Zn3(OH)2F4 in Pnnm, No. 58 | DFT (r2SCAN) | electron effective mass m_n* (density of states): 0.43 m₀ | N_C (300 K): 7e+18 cm⁻³ | energy of the next conduction band above the lowest one: 2.34 eV | hole effective mass m_h*: 5.1 m₀ | hole DOS effective mass: 12 m₀ | N_v at room temperature: 1.1e+21 cm⁻³
V3Mo3Si2 in Pmm2, No. 25 | DFT (r2SCAN) (remark: metallic, and in good metals electrons carry most of the heat) | B/G: 1.72 | P-wave velocity V_P: 7.49 km s⁻¹ | S-wave velocity V_S: 4.29 km s⁻¹ | Debye-averaged speed of sound: 4.76 km s⁻¹ | T_D: 593 K | lower limit of lattice thermal conductivity: 1.6 W/m-K
CdMnSe2 in P3m1, No. 156 | r2SCAN+rVV10 | mean Cd Bader volume: 21.6 Å3 | mean Mn Bader volume: 15.6 Å3 | mean Se Bader volume: 34.5 Å3
Na5MnI8 in Cmmm, No. 65 | r2SCAN+U+rVV10 | enthalpy of formation: -1.2 eV/atom
Y2AuSi3 in Fmmm, No. 69 | DFT (r2SCAN) | enthalpy of formation: -0.8 eV/atom
C13H15FO2 in P-1, No. 2 | r2SCAN+rVV10 | energy separation between the two highest valence bands: 0.00 eV
La4RuRh2 in C2/m, No. 12 | DFT (r2SCAN) | shear modulus μ: 17.0 GPa | Young's modulus of elasticity: 46.7 GPa | transverse contraction ratio: 0.37 | calculated density: 7.97 g/cm3 | K: 57.2 GPa | universal anisotropy index A^U: 1.0
Bi5Nb3O15 in Pnc2, No. 30 | r2SCAN+rVV10 | electron effective mass m*: 0.88 m₀
Fe2O(PO4) in C2/c, No. 15 | r2SCAN+U | m_h* along a: 1.0 m₀ | hole mass along the b-axis: 1.0 m₀
ZrNiSi in P2_1/m, No. 11 | hybrid DFT (HSE06) | theoretical band gap: 0.0 eV
Rb5ClF4 in C2/m, No. 12 | r2SCAN+rVV10 | effective electron mass at 20° to the [101] direction: 0.46 m₀ | m_e* along [10−1]: 0.47 m₀ | electron effective mass m_e* along the b direction: 0.48 m₀
Ba2InSe4 in P2_1/m, No. 11 | r2SCAN+rVV10 | enthalpy of formation: -1.6 eV/atom
Eu4AsS3 in I4/mmm, No. 139 | r2SCAN+rVV10 | magnetic polarization J: 1.54 T | spin polarization of the density of states at the Fermi level: 100 %
LaNi4Zn2 in I4/mmm, No. 139 | DFT (r2SCAN) | volume per atom: 14 A^3/atom
CsNaThF6 in P-3 | DFT (r2SCAN) | volume per atom: 17 A^3/atom
Mg30CoVO32 in P4/mmm | r2SCAN+U | net magnetization: 0.0 μB per atom
Sr2PdSn8 in P4/mmm, No. 123 | DFT (r2SCAN) | theoretical band gap: 0.0 eV
YbCuGa3 in C2/m, No. 12 | DFT (r2SCAN) | color coordinate L*: 80 | CIE 1976 a* coordinate: -3 | b* (CIELAB color): 4 | chroma in the CIE L*a*b* colour space: 5
Sc2IrPt3Ge4 in P-4m2, No. 115, 193Ir Mössbauer resonance | DFT (r2SCAN) | isomeric shift of iridium referred to Ir metal: -0.64 mm/s
ZrSe2S in P21/m | r2SCAN+rVV10 | second-order elastic constant C11: 91.7 GPa | second-order elastic constant C12: 24.2 GPa | second-order elastic constant C13: 15.7 GPa | second-order elastic constant C22: 138 GPa | second-order elastic constant C23: 17.8 GPa | second-order elastic constant C33: 47.8 GPa
Ba2MgAu in Amm2, No. 38 | DFT (r2SCAN) | volume per atom: 39 A^3/atom
Ba2CaAl2Sb4 in C2/m, No. 12 | r2SCAN+rVV10 | B/G: 1.67 | P-wave velocity V_P: 3.71 km s⁻¹ | S-wave velocity V_S: 2.14 km s⁻¹ | Debye-averaged speed of sound: 2.38 km s⁻¹ | T_D: 223 K | lower limit of lattice thermal conductivity: 0.44 W/m-K
NpI4Cl in I4/m, No. 87 | r2SCAN+rVV10 | average Bader charge of Np: 1.96 e | average Bader charge of I: -0.33 e | average Bader charge of Cl: -0.66 e
Sr2NiRhIn4 in Amm2 | DFT (r2SCAN) | position of the reflectivity dip: 510 nm | minimum reflectance of the dip: 44 %